DFT results

The C-Mg pair (CN–MgB) in cubic BN (charge -1, spin 1/2, about C3v symmetry, nucleus: Mg with 3 N at 1.83 Å and 1 C at 1.88 Å, part of the defect, 1.88 Å from the atom with the most spin) was studied in r2SCAN on HSE06 geometries (remark: the isotropic part lacks core polarization), where its isotropic ²⁵Mg hyperfine coupling a equals -33.6 MHz and its axial ²⁵Mg hyperfine coupling b (A∥ = a + 2b) equals -7.08 MHz.

Within r2SCAN on HSE06 geometries, the Mg-Sc pair (MgHf–ScHf) in m-HfO<sub>2</sub> (charge 0, spin 1/2, about C1 symmetry, nucleus: Mg with 7 O at 2.00 to 2.44 Å, part of the defect, 2.44 Å from the atom with the most spin) (remark: the isotropic part lacks core polarization) is found to have an isotropic ²⁵Mg hyperfine coupling a of 0.66 MHz and an axial ²⁵Mg hyperfine coupling b (A∥ = a + 2b) of -0.24 MHz.